Computed values

At the RPBE//r²SCAN+rVV10 level, the reaction O-W(NtBu)2(NMe2)* + H2S → O-W(NtBu)2(SH)* + HNMe2 (co-reactant's ligand exchange; following O-H* + W(NtBu)2(NMe2)2 → O-W(NtBu)2(NMe2)* + HNMe2; the grafted W is bonded to one O of the surface) on α-cristobalite SiO2(101) with 4.9 single silanols per nm² (1.63 nm² cell) (remark: r2SCAN+rVV10 missed its lab check on barriers; a lower path may exist) shows an activation energy from the adsorbed state of 1.31 eV, an E(TS) − E(separated reactants) of 1.25 eV and a reverse barrier from the adsorbed products of 1.06 eV.

At the r²SCAN level, As on Si's site at the Si core of the Frank partial of vacancy type in SiC (silicon carbide) in P6₃mc (4H polytype, b = 1/4[0001], line direction ⟨11-20⟩, fault plane (0001), lowest-energy core found, one defect every 12.3 Å along the line) shows a nearest-neighbor distance of As in bulk, q = +1 of 1.92 Å and a Lowdin charge of As, bulk defect in charge state +1 of 1.20 e.

According to rev-vdW-DF2//r²SCAN+rVV10, the reaction Cd* + 2 F* + 2 SiCl4(g) → Cd vacancy + CdCl2(g) + 2 SiFCl3(g) at a top Cd atom (originally bonded to 7 F) on CdF₂(111) slab (1.50 nm² slab cell) (remark: r2SCAN+rVV10 missed its lab check on which materials etch) has a total reaction energy per atom removed of 1.27 eV.

At the rev-vdW-DF2 level, an isolated B adatom on clean β-Mo₂N(001) shows a minimum adatom–Mo distance at the TS of the lowest-barrier hop of 2.08 Å, a perpendicular height at the transition state for the most favourable hop, referenced to the clean surface's highest atom of 1.17 Å, a Bader charge at the saddle point for the most favorable hop of -0.29 e and an adatom spin moment magnitude (Hirshfeld) at the lowest-barrier hopping saddle point of 0.00 Bohr magnetons.

At the HSE06 ΔSCF on r²SCAN geometries level, a pair made of a vacancy on the oxygen sublattice and a tantalum-for-hafnium substitution in ordered Hf₀.₅Zr₀.₅O₂ in Pc (polar orthorhombic phase, Hf and Zr in alternate (001) planes, charge -1, on the O site with 2 Hf at 2.12 to 2.24 Å and 2 Zr at 2.15 to 2.26 Å, atom: O with 1 Ta at 1.96 Å and 2 Zr at 2.08 to 2.14 Å, 2.0 Å from the defect) (remark: such values missed their lab check) shows an O 1s XPS chemical shift vs. the equivalent site in the defect-free crystal of 0.32 eV and an O 1s BE shift referenced to the mean over O sites in the pristine host of 0.08 eV.

According to ωB97X-D3(BJ), a protonolysis intermediate (PtF₆ + HCl → PtClF₅ + HF, gas phase) (triplet, whose only reacting bonds are the old Pt-F and the new H-F) has a Pt-F internuclear distance for the bond broken in going from reactants to products of 2.10 Å, a MBO(Pt–F) for the bond broken during the reaction of 0.35, a H-Cl internuclear distance for the bond broken in going from reactants to products of 1.87 Å, a MBO(H–Cl) for the bond broken during the reaction of 0.25, a platinum–chlorine distance for the bond that the reaction forms of 3.66 Å and a Pt-Cl Mayer bond order (bond formed by the reaction) of 0.00.

At the optB88-vdW//rev-vdW-DF2 level, Ni(iPr-dad)2 adsorbed on Al/Ni-terminated NiAl(110) precovered with 21.9 Ni per nm² (1.64 nm² cell, iPr-dad: 1,4-diisopropyl-1,4-diazabutadiene) (remark: the same calculation in rev-vdW-DF2 missed its lab check on clean surfaces) shows a surface binding energy of the adsorbate, Eb (negative if bound) of -2.92 eV.

At the HSE level, N on O's site next to Ta on Hf's site in monoclinic HfO2 in P21/c (charge -1, spin 1/2, on the O site with 4 Hf at a mean 2.20 Å, about C1 symmetry, nucleus: Hf with 6 O at 2.06 to 2.26 Å and 1 N at 2.11 Å, 3.48 Å from the atom with the most spin) (remark: hardly checked against measurements for such a metal; the isotropic part lacks core polarization) shows a ¹⁷⁷Hf principal hyperfine coupling constant (smallest in magnitude) of 19.5 MHz, an intermediate-magnitude principal value of the ¹⁷⁷Hf hyperfine tensor of 21.0 MHz and a principal component of A(¹⁷⁷Hf) with the largest absolute value of 21.6 MHz.

At the rev-vdW-DF2 level, CCH2CH2C adsorbed on Ir(111) precovered with 3.9 N per nm² (1.03 nm² cell) shows a shortest adsorbate-to-substrate C–Ir bond distance of 2.02 Å, a maximum C-C bond length within the adsorbate of 1.58 Å and a C–H bond length in the adsorbate of 1.10 Å.

At the r²SCAN level, Si-doped cubic BN (F-43m) with 1.56% of the N sites substituted (1.3×10²¹ cm⁻³) (ordered neutral dopants, r2SCAN lattice parameters of the pristine host, site symmetry 3m, spin-orbit coupling neglected) (remark: not checked against measurements; another form is close in energy, and other methods may prefer it) shows a theoretical Si p in-gap level position (majority spin, mean) relative to the valence band maximum of 1.60 eV, a theoretical lower edge of the majority-spin Si p in-gap level relative to the valence band maximum of 1.45 eV, a theoretical top of the majority-spin Si p level in the gap above the valence band edge of 1.78 eV, an in-gap Si p-level filling (majority spin) of 100 % and a fraction on the silicon atom of the majority-spin Si p level in the gap of 26 %.

At the r²SCAN ΔSCF on r²SCAN+rVV10 geometries level, an N atom (bonded to C and Mo) of intact adsorbed Mo(NtBu)2(NMe2)2 on Ru(0001) slab with an ordered (2×2) overlayer of O adatoms in threefold hcp positions (¼ monolayer) (adsorption density 0.57 nm⁻²) (remark: not checked against measurements) shows a core-level N 1s binding-energy shift (relative to N bonded to C and Mo in gaseous Mo(NtBu)2(NMe2)2, after adding the adsorbate-free surface's work function) of 0.27 eV, an initial-state part of the N 1s shift (relative to N bonded to C and Mo in gaseous Mo(NtBu)2(NMe2)2, after adding the adsorbate-free surface's work function) of 2.48 eV and a final-state (screening) part of the N 1s shift (relative to N bonded to C and Mo in gaseous Mo(NtBu)2(NMe2)2, after adding the adsorbate-free surface's work function) of -2.21 eV.

According to r²SCAN, Sc substituting for Cu at the Σ5 (310)[001] symmetric tilt grain boundary in fcc Cu (one Sc atom per 0.20 nm² of boundary, pulled along its normal at 0 K with the lateral lattice held, 40-site bicrystal 3.6 Å across at its narrowest with boundaries 12 Å apart, strain counted from the clean bicrystal's length, tension positive) has a normal traction at 18% strain of 17.6 GPa, a normal traction at 21% strain of 18.5 GPa and a normal traction at 22.5% strain of 18.7 GPa.

At the rev-vdW-DF2 level, Ge in place of one Si atom 5.4 Å below the Sc-terminated ScSi(010) surface (axes c < a < b) (remark: run without spin, though it may be magnetic) shows a height of Ge relative to the top atomic plane of the clean surface of -5.33 Å, a deviation of the germanium atom from the regular lattice position of 0.06 Å, a minimum Ge–Si interatomic distance of 2.50 Å, a minimum Ge–Sc interatomic distance of 2.75 Å, a Bader charge of the germanium atom of -1.36 e and a maximum displacement of the host atoms of 0.04 Å.

At the r²SCAN level, an In atom (bonded to 6 O; 2.49 Å from the defect) at interstitial H (charge -1; as a hydroxyl; nearest metals In at 2.5 Å, In at 2.5 Å, Zn at 2.5 Å, In at 2.6 Å and In at 2.7 Å) in In-Ga-Zn oxide (amorphous, 5:1:3 metal atomic ratio) (remark: such values missed their lab check, which had only other elements; a learned potential made the glass; it may ionize in a larger cell; metals trap two of the electrons, and in HSE06 such forms are almost never as stable as charge +1; includes a lasting rearrangement of the glass) shows a ¹¹⁵In quadrupolar coupling constant C_Q of 109 MHz and an electric field gradient asymmetry parameter of 0.40.

At the HSE level, a pair made of a magnesium-for-aluminum substitution and a gallium-for-aluminum substitution in corundum (alumina) (charge 0, spin 1/2, about C1 symmetry, nucleus: Ga with 5 O at 1.84 to 2.08 Å, part of the defect, 2.33 Å from the atom with the most spin) (remark: the isotropic part lacks core polarization) shows a ⁶⁹Ga isotropic hyperfine coupling of -65.0 MHz and a ⁶⁹Ga anisotropic hyperfine parameter b (A∥ = a + 2b) of 1.97 MHz.

According to HSE, the oxygen vacancy with an added sulfur atom near the interface of orthorhombic Hf₀.₅Zr₀.₅O₂(100) deposited on amorphous SiO₂ (orthorhombic Hf₀.₅Zr₀.₅O₂ side, distance to interface 1 = 0.3 Å) (remark: one site in one model) has a net spin moment of the cell at charge 0 of 0.00 Bohr magnetons, a nearest-neighbor distance of the S atom, to Si, charge state 0 of 2.034 Å and an intrinsic atomic orbital (IAO) partial charge of S in charge state 0 of -0.42 e.

According to rev-vdW-DF2, BH₂Cl/Rh(100) (remark: some starts fell apart, so it may be short-lived) has a change in zero-point energy upon adsorption of -0.01 eV, a total net Bader charge summed over the adsorbate atoms of -0.18 e, a ΔWF on adsorption, 1.16 nm² per adsorbate of -0.10 eV and a highest unscaled harmonic adsorbate frequency ω_max of 2496 cm⁻¹.

At the ωB97M-V//r²SCAN+rVV10 level, the reaction GeH4(g) + H* → GeH3* + H2(g) (exchange with a surface group; the molecule's H atom bonds to the surface group's H atom, and the rest of the molecule stays on the surface) at a surface N adatom on H-covered AlN(0001)-2×2 with N adatoms (1.00 nm² cell) (remark: not checked against measurements) shows an activation energy from the adsorbed state of 2.98 eV, an apparent barrier referenced to separated reactants of 2.69 eV and an overall barrier height, largest energy difference between any state and a later, higher one, counting desorption of 2.98 eV.

According to DD-RSH-CAM + a hydrogenic model with r²SCAN's band mass, a potassium interstitial in rhombohedral bismuth telluride (remark: a lower state may be missing; spin-orbit coupling matters here, and is left out; this method missed its lab check) has a (1+/0) CTL above the VBM of 0.70 eV and a (1+/0) CTL below the CBM of 0.00 eV.

According to HSE06 on r²SCAN geometries, a Ga atom (bonded to 4 O; 3.14 Å from the defect) at interstitial H (charge -1; as H on metal; nearest metals Zn at 1.7 Å, Zn at 1.7 Å, Ga at 3.1 Å, Ga at 3.2 Å and Ga at 3.4 Å) in amorphous Ga-Zn oxide (Ga:Zn = 1:1) (remark: such values missed their lab check; a learned potential made the glass; usually not the lowest form at this charge) has a ⁷¹Ga quadrupolar coupling constant C_Q of 19.7 MHz.

At the HSE level, a technetium-for-zinc substitution in wurtzite zinc oxide in P6₃mc (charge +1, spin 2, about Cs symmetry, nucleus: Zn with 4 O at 1.95 to 1.96 Å, 3.41 Å from the atom with the most spin, mean of 2 alike) (remark: the isotropic part lacks core polarization) shows a ⁶⁷Zn Fermi contact parameter a of 2.82 MHz and an axial hyperfine parameter b(⁶⁷Zn) (where A∥ = a + 2b) of 0.24 MHz.

According to ωB97M-V without VV10//ωB97X-D3(BJ), gaseous CoFCl(tmeda) (name: chlorofluoro(tetramethylethylenediamine)cobalt) has a net dipole moment of 7.85 D.

At the RPBE//r²SCAN+rVV10 level, S-substituted MgO(100) (5.7 O per nm² replaced, starting from the bare surface) (1.41 nm² slab cell) (remark: a rebuilt layer, which a real surface needn't reach) shows a vacuum level offset between the modified and unmodified surfaces (modified minus unmodified), referenced to the bulk-like region of the slab of 2.00 eV.

At the DD-PBE0 on HSE06 geometries level, a pair made of a vacancy on the gallium sublattice and a scandium-for-gallium substitution in hexagonal gallium nitride (charge -1, spin 1, about Cs symmetry, nucleus: Ga with 4 N at 1.88 to 1.97 Å, 3.85 Å from the atom with the most spin) shows an e²qQ/h for ⁶⁹Ga of -24.2 MHz and a net spin within the atom's Voronoi cell of -0.002 electrons.

According to ωB97M-V//ωB97X-D3(BJ), the gas-phase ion-pair formation e⁻ + SeMe(tBu) → Se(tBu)⁻ + CH3⁺ + e⁻ (remark: not checked against measurements) has a thermochemical threshold at 0 K of 10.52 eV.

At the DD-r²SCAN level, a vacancy on the scandium sublattice in C-type scandium oxide (on Sc bonded to 6 O at 2.12 Å on average, magnetization 1 μB per cell at charge -2 and 0 μB per cell at charge -3) (remark: one charge is never the lowest (negative U); such values missed their lab check) shows an Eem^vert (e⁻ capture, initial q = -2) of 3.19 eV, a vertical photoionization energy for electron emission from charge state -3 of 5.90 eV, a vertical optical emission energy, defect to valence band, charge -3 before capture of 0.82 eV and a vertical optical ionization energy, hole to the valence band, initial charge state -2 of 3.52 eV.

According to PBEsol on HSE06 geometries, Pd on Ga's site in zinc-blende GaAs in F-43m (charge -1, spin 1, about C3v symmetry, nucleus: As with 3 Ga at 2.42 to 2.45 Å and 1 Pd at 2.44 Å, 2.44 Å from the atom with the most spin, mean of 3 alike) (remark: the ground state is unsure; sensitive to the k-mesh) has a CQ(⁷⁵As) of -20.3 MHz and a net spin within the atom's Voronoi cell of 0.196 electrons.

At the HSE level, Pb on Zn's site in zinc-blende ZnSe in F-43m (with the pure elements as reservoirs) (remark: not checked against measurements) shows a midgap formation energy of 2.15 eV, a favoured charge state with the Fermi energy at the middle of the band gap of 0.00 e, a defect formation energy ΔHD,q (q = +2, EF = EV) of 0.70 eV, a defect formation energy ΔHD,q (q = +1, EF = EV) of 1.17 eV and a defect formation energy ΔHD,q (q = 0, EF = EV) of 2.15 eV.

At the PBEsol on HSE06 geometries level, a pair made of a silicon-for-zirconium substitution and a calcium-for-zirconium substitution in monoclinic zirconia (charge -1, spin 1/2, about C1 symmetry, nucleus: Si with 4 O at 1.62 to 1.69 Å, part of the defect, 3.0 Å from the atom with the most spin) (remark: this charge is never the stable one) shows a net spin within the atom's Voronoi cell of -0.002 electrons.

At the RPBE//rev-vdW-DF2 level, ZrBr₄* + SiCl₃* → ZrBr₃* + SiBrCl₃* on the Si-terminated ZrSi₂(021) surface, Miller indices referred to axes c < a < b (remark: close to its periodic image, so may depend on the cell's size; only an estimate, as no saddle converged; further bonds break past the saddle) shows an activation barrier with respect to the separately adsorbed reactants of 1.62 eV.

According to PBEsol ΔSCF on HSE06 geometries, an O atom (bonded to 4 Hf at 2.10 to 2.17 Å; 3.4 Å from the defect's centre; 5.7 Å into the amorphous HfO2 from the interface) at interstitial H (charge +1; 5.6 Å into the amorphous HfO2 from the interface) in a stack of amorphous In₃GaZn₂O₈ with an amorphous HfO₂ overlayer (remark: atoms' shifts narrowly missed their lab check; one small model of the interface) has a ΔBE(O 1s) vs. the interior mean of defect-free amorphous HfO₂ of 0.59 eV, a ΔE_init(O 1s) relative to the mean binding energy inside defect-free a-HfO₂ of 0.48 eV and an O 1s CLS, screening part (ref. mean line inside defect-free a-HfO₂) of 0.11 eV.

At the r²SCAN+rVV10 level, the reaction Si-Si + CH3OH → Si-OCH3 + H-Si of one molecule with one Si-Si bond in hydrogenated amorphous silicon carbide (SiC:H) with 42% H (modelled as Si40C44H60) (at one 2.47 Å bond picked as typical, with the attacked Si bonded to 3 C and 1 Si, and the leaving Si to 3 C and 1 Si at angles of 94°, 119° and 126° to the bond) (remark: barely checked against measurements; the glass is a bond-switching model; probably about 0.2 eV too low, to judge by coupled cluster on molecules) shows an ETS (vs. free gas + empty glass) of 2.86 eV and a ΔE‡ relative to the molecule's lowest minimum beside the bond of 0.91 eV.